Calculated properties

W2CuYO8 (space group No. 13), Pb(Cu) defect, 1-in-4 replacement by r2SCAN+rVV10 -> substitutional energy 0.31 eV
3R-AlCuO2, Pd(Cu) defect, 1-in-16 replacement by DFT-r2SCAN -> substitutional energy 0.69 eV
Al4Mo (space group No. 8), Pt(Al) defect (site 4 of 7), 1-in-24 replacement by optB88-vdW (remark: doubtful: it includes the strain energy of another functional's geometry) -> substitutional energy -0.86 eV
Cu2CdGeSe2Te2 (space group Fmm2), Bi substituting for Te, 1 in 8 by DFT-r2SCAN -> substitutional energy 1.32 eV
α-PbO2-type SnO2 (space group No. 60), Be(Sn) defect, 1-in-8 replacement by SevenNet-l3i5 (machine-learned potential) -> substitutional energy 3.05 eV
Rb2Ag2ZrS2Se2 (space group C2), Ta substituting for Zr, 1 in 4 by DFT (LDA) (remark: doubtful: it includes the strain energy of another functional's geometry) -> substitutional energy 2.50 eV
chalcopyrite AgInS2 (space group I-42d), Ru substituting for In, 1 in 8 by DFT-HSE06 (remark: doubtful: it includes the strain energy of another functional's geometry) -> substitutional energy 2.85 eV
Mo3V3B4 (space group No. 5), Cr(V) defect (6-fold site), 1-in-9 replacement by DFT (LDA) (remark: doubtful: it includes the strain energy of another functional's geometry) -> substitutional energy 0.91 eV
UCaLiF8 (space group No. 82), Ti(U) defect, 1-in-4 replacement by DFT-HSE06 (remark: doubtful: it includes the strain energy of another functional's geometry) -> substitutional energy 6.13 eV
ThCs2BrI5 (space group No. 107), Rb(Cs) defect, 1-in-8 replacement by DFT-PBEsol -> substitutional energy 0.30 eV
AlW6Ta (space group No. 123), Si(Al) defect, 1-in-4 replacement by DFT-PBEsol -> substitutional energy -0.13 eV
ordered Mg0.5Cd0.5Se (space group No. 115), As(Se) defect, 1-in-16 replacement by DFT-PBEsol -> substitutional energy 2.56 eV
IrNb (space group No. 123), vanadium-on-niobium substitution, 1-in-16 replacement by DFT-r2SCAN -> substitutional energy 0.07 eV
Zn2Au2Ba3P4 (space group No. 164), Ga(Zn) defect, 1-in-8 replacement by DFT-PBEsol -> substitutional energy 0.28 eV
ordered Sc0.6In0.2Ga0.2N (space group No. 160), Cd(In) defect, 1-in-4 replacement by DFT-HSE06 (remark: doubtful: it includes the strain energy of another functional's geometry) -> substitutional energy 2.27 eV
InCd3ScO6 (space group No. 160), Au(Cd) defect (site 2 of 3), 1-in-12 replacement by DFT-PBEsol (remark: doubtful: the cell isn't fully relaxed) -> substitutional energy 3.38 eV
D019 SnTi3 (space group No. 194), Ga(Sn) defect, 1-in-6 replacement by DFT-r2SCAN -> substitutional energy -0.03 eV
AlWO4 (space group No. 12), Hf(Al) defect, 1-in-6 replacement by DFT-r2SCAN (remark: doubtful: the cell's symmetry or starting geometry may have kept it from a lower structure) -> substitutional energy 0.36 eV
V3Co (space group Pm-3n), Cu substituting for Co, 1 in 8 by DFT-r2SCAN -> substitutional energy 0.87 eV
CsCl-type CoSi (space group No. 221), Cu(Si) defect, 1-in-16 replacement by DFT-PBEsol -> substitutional energy -0.10 eV
K2ZrTaO6 (space group Fm-3m), Sn substituting for Zr, 1 in 4 by DFT-HSE06 -> substitutional energy 6.04 eV
Zn4CdMgO6 (space group No. 143), Ga(Zn) defect (site 1 of 2), 1-in-12 replacement by DFT-PBEsol -> substitutional energy -0.60 eV
johachidolite (AlCaB3O7), Cd(Al) defect, 1-in-4 replacement by DFT-HSE06 -> substitutional energy 8.18 eV
Rh7Sn (space group Fm-3m), Ge substituting for Sn, 1 in 4 by DFT-r2SCAN -> substitutional energy -0.10 eV
CuNiSrSi (space group No. 187), Ag(Cu) defect, 1-in-8 replacement by DFT-r2SCAN -> substitutional energy 0.63 eV
TaCa6O8 (space group No. 139), P(O) defect (6-fold site), 1-in-16 replacement by MS-PBEl (remark: doubtful: it includes the strain energy of another functional's geometry) -> substitutional energy 4.52 eV
AlCu2Ti (space group No. 225), Re(Ti) defect, 1-in-8 replacement by DFT-r2SCAN -> substitutional energy 2.77 eV
ordered Sn0.25Ge0.75 (space group No. 8), In(Ge) defect (site 10 of 12), 1-in-36 replacement by optB88-vdW (remark: doubtful: it includes the strain energy of another functional's geometry) -> substitutional energy 0.28 eV
In5Cu2Au2Ni6 (space group No. 156), Fe(Ni) defect (site 2 of 6), 1-in-18 replacement by SevenNet-0 (machine-learned potential) -> substitutional energy 0.83 eV
Al6Ca4O13 (space group No. 217), Cu(Ca) defect, 1-in-8 replacement by r2SCAN+D3(BJ)-ATM -> substitutional energy 6.84 eV
GaCr6Ge (space group No. 200), Sn(Ga) defect, 1-in-4 replacement by DFT-PBEsol -> substitutional energy 1.36 eV
scheelite-type HfGeO4, Mn(Ge) defect, 1-in-4 replacement by WC (remark: doubtful: it includes the strain energy of another functional's geometry) -> substitutional energy 0.47 eV